{"formula": "gallium nitride GaN", "sg": "P63mc", "case": "PKA on the N sublattice, wurtzite lattice, 4 Ga nearest neighbours, simulation cell of 192 atoms at 0 K, initial velocity roughly 3° from directly away from one bonded neighbour, 68° from directly towards a bonded neighbour and at 107° to c, along a line passing 1.4 Å from the N atom 4.3 Å in front", "xc": "r2SCAN molecular dynamics", "peak displacement of the struck atom (11.9 eV recoil) [Å]": 2.20, "peak displacement of the struck atom (14.3 eV recoil) [Å]": 3.13, "peak displacement of the struck atom (15.7 eV recoil) [Å]": 4.03, "peak displacement of the struck atom (17.2 eV recoil) [Å]": 4.76}
{"formula": "Si2N2O", "case": "PKA on the N sublattice, 200-atom sinoite supercell with a > b > c at 0 K, struck atom 3-fold coordinated by Si, momentum along [-0.36 -1 0.1], at 69° to the direction of a bonded atom, initial line of flight passing 0.2 Å from the O atom 4.1 Å ahead", "xc": "r2SCAN molecular dynamics", "peak displacement of the struck atom (11.9 eV recoil) [Å]": 1.81, "peak displacement of the struck atom (14.3 eV recoil) [Å]": 2.25, "peak displacement of the struck atom (15.7 eV recoil) [Å]": 2.71, "peak displacement of the struck atom (17.2 eV recoil) [Å]": 4.18}
{"formula": "AlAs", "sg": "F-43m", "case": "recoiling As atom, bonded to 4 Al, 144-atom cell at 0 K, kicked along [-0.08 -1 -0.75], 33° from pointing at a bonded neighbour, on a line that passes 0.6 Å from the As atom 4.0 Å ahead", "xc": "r2SCAN molecular dynamics", "peak displacement of the struck atom (6.91 eV recoil) [Å]": 1.61, "peak displacement of the struck atom (8.29 eV recoil) [Å]": 1.86, "peak displacement of the struck atom (9.95 eV recoil) [Å]": 2.17, "peak displacement of the struck atom (11.9 eV recoil) [Å]": 2.59, "peak displacement of the struck atom (14.3 eV recoil) [Å]": 3.41, "peak displacement of the struck atom (17.2 eV recoil) [Å]": 3.64}
{"formula": "WSe2", "case": "recoiling Se atom, 2H polytype, bonded to 3 W, 150-atom cell at 0 K, at r2SCAN+rVV10's lattice, kicked about 3° off [0001], 47° from pointing at a bonded neighbour, on a line that passes 0.2 Å from the Se atom 3.3 Å ahead", "xc": "r2SCAN molecular dynamics", "peak displacement of the struck atom (39.1 eV recoil) [Å]": 2.51, "peak displacement of the struck atom (42.8 eV recoil) [Å]": 2.65}
{"formula": "InGaZnO4", "case": "recoiling O atom, layered, Ga/Zn-ordered structure, axes b < a < c, bonded to 2 Ga and 2 Zn, 182-atom cell at 0 K, kicked along [0.39 -1 -0.17], 62° from pointing at a bonded neighbour, on a line that passes 0.5 Å from the O atom 4.2 Å ahead", "xc": "r2SCAN molecular dynamics", "peak displacement of the struck atom (11.9 eV recoil) [Å]": 2.46, "peak displacement of the struck atom (13.1 eV recoil) [Å]": 2.68}
{"formula": "gallium phosphide GaP", "sg": "F-43m", "case": "PKA on the P sublattice, 4-fold coordinated by Ga, 144 atoms in the cell, 0 K, knock-on direction ≈3° from [110] and 33° from an outward bond vector, P atom 3.9 Å ahead and 0.2 Å off that line", "xc": "r2SCAN molecular dynamics", "peak displacement of the struck atom (17.2 eV recoil) [Å]": 4.73, "peak displacement of the struck atom (18.8 eV recoil) [Å]": 5.56, "peak displacement of the struck atom (20.6 eV recoil) [Å]": 7.89}